Calculated properties

compound & symmetry & functional & energy relative to the C2/c structure [meV/atom] \\
\hline
alpha-quartz silicon(IV) oxide & - & DFT (PBEsol) & -17.53 \\
antimony(III,V) oxide & I4_1/amd & MACE-MPA-0 (machine-learned potential) & 208.9 \\